First-principles data

pristine Cu(111), surface Cu atom (bonded to 9 Cu, and to N of the adsorbate; 0.2 Å above the adsorbate-free surface's top heavy atom; one of 3 alike) beside reacted Sn(NMe2)4 (split into C6H18N3Sn (on Cu) and C2H6N (on Cu)), adsorption density 0.67 nm⁻² | r²SCAN+rVV10 (remark: other products may be lower) | minimum Cu–Cu bond length: 2.52 Å | d_max(Cu–Cu): 2.62 Å | Cu–N(ads) bond length: 2.02 Å